First-principles data

Crystal, Space group, Functional, Volume [Å3/atom]
TlP15, P-1, r2SCAN+rVV10, 23
tetragonal Co2 O8 Pa1 Th1, I4̄m2, r2SCAN+U, 14
monoclinic Ag3 Cl7 Tc1, Cm, r2SCAN+rVV10, 23
Gd2CoPo2O6(SO4)2, P-1, r2SCAN+U, 14
tetragonal Al4 Hf1 Ir5, P4/mmm, r2SCAN, 14
Fe5Al3B2, P4/mbm, r2SCAN, 11
orthorhombic Ga1 Si1 Y1, Imma, r2SCAN, 20
tetragonal Cr1 Mo2 Rh9, P4/mmm, r2SCAN, 14